Simulation summary

Pca2_1 ZrO2 (011) slab in vacuum (8 cation layers), P along c, 1 F⁻ adsorbed on the P+ surface and 1 F substituting for O on the P− surface per 38 Å² by r²SCAN+rVV10 (remark: not checked against measurements; rough, as the bare film leaves this phase) => reaction energy ΔE_r of the bare film with HF, releasing H2O, per pair of charges placed on the faces (negative if exothermic) -2.103 eV
Pca2_1 HfO2 (001) slab in vacuum (6 cation layers), polar c axis, +3% in-plane biaxial strain, 1 OH⁻ on the P+ face and 1 H⁺ on the P− face per 28 Å² by PBEsol on r²SCAN+rVV10 geometries (remark: not checked against measurements; rough, as the bare film leaves this phase) => total-energy change per pair of compensating surface charges, relative to the bare film, with H2O consumed (negative if favored) -0.405 eV
a free-standing (011) film of 8 cation layers cut from polar orthorhombic (Pca21) Hf0.5Zr0.5O2, polar axis c, Hf and Zr in alternate planes, with 1 HCl taken up on each face per 37 Å² cell by r²SCAN+rVV10 (remark: not checked against measurements; includes the effect of the field from its faces' net charge; it may have no barrier to the lower form; rough, as the bare film leaves this phase; only metastable) => reaction energy per HCl taken up by the bare film (negative if exothermic) -1.470 eV